Crystal & Space group & Case & Theory & Remark & Result \\
\hline
4H-silicon carbide & P6$_{3}$mc & Br$_\text{C}$, 4H polytype, hexagonal (h) C site, charge +3 & DFT (r2SCAN) & - & on-site force constant of Br (softest direction) 14.7 eV/Å²; on-site force constant of Br (intermediate direction) 14.9 eV/Å²; on-site force constant of Br (stiffest direction) 14.9 eV/Å² \\
interstitial H near the interface of pseudomorphic Si0.75Ge0.25 on Si(001) & - & 6.8 Å into the Si from interface 1, bonded to 2 Si at charge +1, bonded to 1 Si at charge -1 & hybrid DFT (HSE06) & one site in one model; this method missed its lab check & isotropic Si-29 hyperfine coupling of the atom with the most spin (charge state 0) -109.1 MHz \\
clean RuAl(110) surface & - & N atom (bonded to 2 C and Al, and to Ru of the surface; one of 2 alike) of intact adsorbed Al(NMe2)3, coverage 1.00 per nm² & RPBE ΔSCF on r2SCAN+rVV10 geometries & not checked against measurements & core-level N 1s binding-energy shift (relative to N bonded to 2 C and Al in gaseous Al(NMe2)3, after adding the adsorbate-free surface's work function) -0.19 eV \\
wurtzite GaN with 4.17% Li and 8.33% Zr on the cation sublattice & - & stress-free, one quasi-random Ga42Zr4Li2N48 cell, uniform polarization reversal through the layered hexagonal structure & HSE06 on r2SCAN+rVV10 geometries & - & computed band gap (at the transition state) 2.48 eV \\
CH$_{2}$CHC* on Si-terminated C54-TiSi$_{2}$(111) & - & - & rev-vdW-DF2 & this method missed its lab check & formation energy (against CH4(g) and H2(g)) 3.33 eV \\
zincblende indium phosphide & F-43m & Va$_\text{In}$, charge -1, spin 1, about C2v symmetry, nucleus: In with 4 P at 2.56 Å, 4.8 Å from the atom with the most spin, mean of 6 alike & PBEsol on HSE06 geometries & a lower, rearranged state exists; the ground state is unsure; the isotropic part lacks core polarization & isotropic ¹¹⁵In hyperfine coupling a -7.51 MHz; axial ¹¹⁵In hyperfine coupling b (A∥ = a + 2b) -0.18 MHz \\
the gas-phase dissociative ionization e⁻ + ScCl3(NH3) → ScCl2(NH3) + Cl⁺ + 2 e⁻ & - & - & B2GP-PLYP-D3(BJ)//ωB97X-D3(BJ) & not checked against measurements & thermochemical threshold energy at 0 K 18.27 eV \\
gas-phase dissociative electron attachment e⁻ + SeH(SMe) → Se(SMe)⁻ + H & - & - & CCSD(T)//ωB97X-D3(BJ) & not checked against measurements & thermochemical threshold energy at 0 K 0.91 eV \\
tungsten & Im-3m & in uniaxial strain normal to (100), lateral lattice held & DFT (r2SCAN) & past the first instability in r2SCAN & stiffness of the softest long-wavelength acoustic wave (at 18% tensile strain) 17.7 GPa; stiffness of the softest long-wavelength acoustic wave (at 21% tensile strain) -4.9 GPa; stiffness of the softest long-wavelength acoustic wave (at 24% tensile strain) -32.8 GPa \\
quartz (silica) & P3$_{2}$21 & Ga$_\text{Si}$, in its lowest form at each charge & DD-r2SCAN & not checked against measurements & transition level above valence band (+1/0) 1.84 eV; pressure coefficient of the transition level's height above the valence band (+1/0) 21 meV/GPa; pressure coefficient of the transition level's depth below the conduction band (+1/0) 108 meV/GPa \\
gas-phase ion-pair formation e⁻ + ScH(NHMe)2 → Sc(NHMe)2⁺ + H⁻ + e⁻ & - & - & ωB97M-V//ωB97X-D3(BJ) & not checked against measurements & thermochemical threshold energy at 0 K 7.93 eV \\
Si(110), with one H on each top Si atom & - & etch step (*Si)(*SiH)2SiCl + H2O(g) → (*Si)(*SiH)SiCl(OH) + *SiH2 (H2O breaking the Si-Si chain bond), 1.25 nm² cell & RPBE//r2SCAN+rVV10 & not checked against measurements & adsorption energy before reaction (negative if bound) 0.00 eV; reaction energy (from the separated reactants to the product) 1.20 eV \\
disordered RuO2 layer on Ru(0001), with 3.8 OH per nm² (a model of ruthenium's native oxide) versus amorphous SiO2 with 4.1 OH per nm² & - & initial uptake of HfCl4 after the inhibitor (dimethylamino)trimethylsilane (100 Pa; a layer with a one-molecule gap in each cell wherever it stays), precursor at 10 Pa & transition-state theory on optB88-vdW//r2SCAN+rVV10 (no better than guessing on published processes) & r2SCAN+rVV10 missed its lab check on sticking probabilities; first steps on ideal surfaces, not a film's selectivity; one patch of a glass that a learned potential made; the slab has a lower form; this approach missed its lab check on selectivity; uptake on SiO2 may be too high; uptake on oxidised Ru is rough & log10 of the uptake rate on oxidised Ru over that on SiO2 (150 °C) 0.4; log10 of the uptake rate on oxidised Ru over that on SiO2 (250 °C) 1.0 \\
Ru substituting for one Mo atom 4.0 Å beneath the stepped Mo(321) surface & - & - & rev-vdW-DF2 & this method missed its lab check on pure metals & substitution energy (Ru taken from solid Ru, Mo returned to solid Mo) 0.53 eV \\
gas-phase reaction Al(CH3)2Cl → Al(CH2)Cl + CH4 & - & - & PBE0-D3(BJ) & not checked against measurements & reaction enthalpy at 298 K 295.7 kJ/mol; reaction entropy at 298 K and 1 bar 119 J/(mol K) \\
amorphous In-Ga-Zn oxide (In:Ga:Zn = 2:1:3) & - & Zn atom (bonded to 4 O; to 5 O without the defect; 2.02 Å from the defect) at an O vacancy (charge 0; the missing O was bonded to 1 In, 2 Ga and 1 Zn; nearest metals Ga at 1.5 Å, In at 1.9 Å, Zn at 2.0 Å, Ga at 2.4 Å and In at 3.2 Å) & LAK on r2SCAN geometries & such values missed their lab check; a learned potential made the glass & quadrupole coupling C_Q of ⁶⁷Zn 13.6 MHz \\
polar Pca2_1 HfO$_{2}$(001) slab between the (111) faces of two silver electrodes shorted together & - & 8 cation planes thick, fcc Ag strained to fit the film, abrupt single-domain model, polarization counted from cubic fluorite & PBEsol with a finer k-mesh on r2SCAN+rVV10 geometries & the same calculation in r2SCAN+rVV10 missed its lab check; includes any change in the interface's bonding & change in the electron barrier on polarization switching (pointing away from the electrode minus toward it) 0.39 eV \\
gaseous Si(O)H2 & - & name: dihydridooxosilicon & B2GP-PLYP-D3(BJ)//ωB97X-D3(BJ) & not checked against measurements & vertical electron affinity 0.23 eV; adiabatic electron affinity 0.73 eV; anion vertical detachment energy 1.50 eV \\
amorphous mixed oxide of indium, gallium and zinc in the atomic proportions 1:1:2 & - & Ga atom (bonded to 4 O; 3.52 Å from the defect) at interstitial H (charge -1; as H on metal; nearest metals Zn at 1.7 Å, Ga at 1.7 Å, Zn at 2.9 Å, Zn at 3.0 Å and In at 3.3 Å) & DFT (r2SCAN) & such values missed their lab check; a learned potential made the glass; usually not the lowest form at this charge; includes a lasting rearrangement of the glass & quadrupole coupling C_Q of ⁷¹Ga 7.7 MHz; field-gradient asymmetry η 0.37 \\
niobium trialuminide & I4/mmm & migration of the H interstitial, no tunneling, in the fastest direction, within the (001) plane & r2SCAN + harmonic transition-state theory & not checked against measurements & log10 of the diffusivity in m²/s (100 °C) -13.2; log10 of the diffusivity in m²/s (400 °C) -9.9; log10 of the diffusivity in m²/s (800 °C) -8.4; activation energy of diffusion (Arrhenius slope at 400 °C) 0.54 eV; log10 of the diffusion prefactor D0 in m²/s (400 °C) -5.9 \\
Al$_{2}$O$_{3}$ (amorphous, bare surface) & - & inhibitor layer of (dimethylamino)trimethylsilane (bound by SiMe3(NMe2) → SiC4H12N* + CH3*), 1.11 nm² cell & optB88-vdW//r2SCAN+rVV10 & r2SCAN+rVV10 missed its lab check on layers' densities and losses; one more molecule would fit; one patch of a glass that a learned potential made & reaction energy per added molecule (from 0 to 0.9 per nm²) -2.61 eV; reaction energy per added molecule (from 0.9 to 1.8 per nm²) -0.97 eV \\
extra Al in BPSG doped at 3 B and 2 P per 14 Si & - & Fermi level at mid-gap & DFT (r2SCAN) & not checked against measurements; the glass is a bond-switching model & most stable charge state 1 e \\
vacancy-compensated Sc-doped Pca2₁ Hf$_{0.5}$Zr$_{0.5}$O$_{2}$, Sc on 12.5% of cation sites and vacancies on 3.12% of O sites & - & stress-free, one quasi-random Hf14Zr14Sc4O62 cell, lowest unconstrained path found for polarization reversal in 32 formula units & DFT (r2SCAN) & not checked against measurements & switching barrier 22.8 meV per formula unit \\
clean Si(001)-2x1 with its in-plane lattice constant changed by +3.0% & - & reaction Sn (adatom) + Si (top layer) → Sn (top layer) + Si (adatom) (incorporation of an adatom), 2.51 nm² cell & r2SCAN+rVV10 & not checked against measurements; includes a rearrangement of the surface & incorporation energy (negative if favourable) 0.00 eV \\
bare Cu(111) & - & Co atom (bonded to 7 C, and to Cu of the surface) of intact adsorbed CoCp(CO)2, coverage 1.14 per nm² & PBEsol ΔSCF on r2SCAN+rVV10 geometries & not checked against measurements; less sure for a transition metal in a compound & core-level Co 2p3/2 binding-energy shift (relative to Co bonded to 7 C in gaseous CoCp(CO)2, after adding the adsorbate-free surface's work function) -2.34 eV \\
bare anatase-phase TiO$_{2}$ (101) substrate & - & F atom (in F5Mo; bonded to Mo; F-Mo 1.85 Å) of reacted MoF6 (split into F5Mo (on O and Ti) and F (on Ti)), coverage 0.86 per nm² & r2SCAN+rVV10 & other products may be lower & height above the adsorbate-free surface's top heavy atom 3.2 Å \\
gaseous RuCp(SiH3)(CO)⁻ & - & doublet, rearranged, anion of: carbonyl(cyclopentadienyl)(silyl)ruthenium & ωB97X-D3(BJ) & - & zero-point energy 3.176 eV \\
reaction between surface-bound IrCl(CO)$_{3}$ and SiCl$_{3}$ yielding Ir(CO)$_{3}$ and SiCl$_{4}$ adsorbates on the Si-terminated (011) face of IrSi (axes chosen so that b < a < c) & - & - & r2SCAN+rVV10//rev-vdW-DF2 & the same calculation in rev-vdW-DF2 missed its lab check; the surface itself rearranges; only an estimate, as no saddle converged & activation barrier from the separately adsorbed reactants 1.92 eV \\
Mn impurity at the coincidence-matched Cu(111)/Ta(110) (bcc) heterointerface & - & one solute atom per 0.78 nm², matched at 14:10 surface cells, rotated by 10.2°, Ta strained by 3.1% and -2.7% & DFT (PBEsol) & not checked against measurements; an idealized interface, with no sites tried inside the Ta & segregation energy from a substitutional site in bulk Cu (negative if bound) (most stable site) -0.20 eV \\
rocksalt magnesium oxide & - & Er$_\text{Mg}$, charge +1, no free-carrier scattering, 1e20 defects/cm³ & r2SCAN + T-matrix and Boltzmann transport & this method missed its lab check on dopants that give free carriers; the defect's scattering is probably a little low & lattice thermal conductivity at 300 K (free paths limited by boundaries to 20 nm) 16.1 W/(m K); lattice thermal conductivity at 300 K (free paths limited by boundaries to 100 nm) 23.9 W/(m K); lattice thermal conductivity at 300 K (free paths limited by boundaries to 1000 nm) 30.3 W/(m K) \\
the reaction cyclo[CH(SiH)CHCHCHCH]* → (Cp)* + SiH* on Si-terminated tetragonal MoSi2(112) & - & - & optB88-vdW//rev-vdW-DF2 & the same calculation in rev-vdW-DF2 missed its lab check; the surface itself rearranges; the saddle has no imaginary mode on a rigid slab & activation barrier from the adsorbed reactant 0.65 eV \\
bare Mo(110) vs. the (0001) face of β-Si$_{3}$N$_{4}$ with 6.0 OH and 6.0 NH per nm² & - & initial uptake of MoCl5 after the inhibitor aniline (100 Pa; a layer with a one-molecule gap in each cell wherever it stays), precursor at 10 Pa & transition-state theory on optB88-vdW//r2SCAN+rVV10 (no better than guessing on published processes) & r2SCAN+rVV10 missed its lab check on sticking probabilities; first steps on ideal surfaces, not a film's selectivity; the slab has a lower form; this approach missed its lab check on selectivity; uptake on Mo(110) may be too high; uptake on hydroxylated Si3N4 may be too high & log10 of the uptake rate on Mo(110) over that on hydroxylated Si3N4 (400 °C) 4.2; log10 of the uptake rate on Mo(110) over that on hydroxylated Si3N4 (550 °C) 4.2 \\